RbCdAsF6 (space group P312)
functional: r2SCANh
calculated lowest direct bandgap: 5.470 eV

Zr<sub>4</sub>TiHfN<sub>6</sub> (space group P3m1)
functional: hybrid DFT (HSE06)
calculated E<sub>gap</sub>: 0.00 eV

Sr5Te3SSe (space group Cm)
functional: optB88-vdW
remark: doubtful: it includes the strain energy of another functional's geometry
formation energy: -2.01 eV/atom

ordered Sr<sub>0.5</sub>Ca<sub>0.5</sub>Ir<sub>2</sub>Ge<sub>2</sub> (space group Cmmm), (001) in-plane biaxial strain of +0.5%
functional: DFT (r2SCAN)
remark: without LO-TO splitting
highest optical phonon frequency at Γ: 257 cm^-1

WMoIrPt (space group Pmmm)
functional: HISS
N(E) within ~0.2 eV of E<sub>F</sub>: 0.357 states/eV per atom
Fermi-surface average of v<sub>F</sub>: 6.907 10⁵ m/s

Ti<sub>2</sub>WPt (space group Fm-3m)
functional: DFT (r2SCAN)
atomic volume: 15.4 A^3/atom

NbRuAl<sub>2</sub> (space group P4/mmm)
functional: rev-vdW-DF2
min. optical phonon freq. at Γ (imag. as negative): 134.7 cm^-1

YRh<sub>3</sub>P (space group I4mm)
functional: hybrid DFT (HSE06)
elastic constant C<sub>33</sub>: 230.7 GPa
elastic constant C<sub>44</sub>: 38.96 GPa
ν<sub>H</sub>: 0.383
longitudinal sound speed in the polycrystalline material: 5.203 km/s
S-wave velocity of the polycrystalline material: 2.265 km/s
θ<sub>D</sub> from the mean sound velocity: 301.1 K

ZnTe (space group P6<sub>4</sub>22), [0001] axis strained by +2.25%, remaining dimensions unchanged
functional: DFT (r2SCAN)
strain energy: 3.861 meV atom⁻¹
σ (uniaxial, tension positive): 2.099 GPa

ordered W<sub>0.5</sub>Mo<sub>0.5</sub>Ni (space group Pm)
functional: DFT-PBEsol
formation energy: -0.03 eV/atom

CsKSn<sub>2</sub>O<sub>3</sub> (space group C2)
functional: MACE-MPA-0+D3(BJ) (machine-learned potential)
atomic volume: 24.5 A^3/atom

MgTlAsCl<sub>6</sub> (space group P312), lattice parameters set to MgTlSbCl<sub>6</sub> values
functional: hybrid DFT (HSE06)
remark: without LO-TO splitting
highest optical phonon frequency at Γ: 281 cm^-1